vapor-phase SiCl2 insertion into a bond of IrCl3 producing Ir(SiCl3)Cl2 by ωB97M-V//ωB97X-D3(BJ) (remark: this method missed its lab check on transition metals' reaction enthalpies; strong spin-orbit coupling is left out) => reaction enthalpy at 298 K -314.1 kJ/mol, Gibbs energy of reaction at 100 °C and 1 bar -245.5 kJ/mol, Gibbs energy of reaction at 200 °C and 1 bar -226.4 kJ/mol, Gibbs energy of reaction at 300 °C and 1 bar -207.4 kJ/mol, Gibbs energy of reaction at 400 °C and 1 bar -188.4 kJ/mol
gas-phase reaction MoH2Cp2 + Si(OH)(CH3)(OSiH3)2 → MoH(OSi(CH3)(OSiH3)2)Cp2 + H2, second reactant: a molecular model of a silanol beside a methyl; surface modeled: a low-k organosilicate by PBE0-D3(BJ)//ωB97X-D3(BJ) (remark: not checked against measurements) => reaction enthalpy at 298 K -0.9 kJ/mol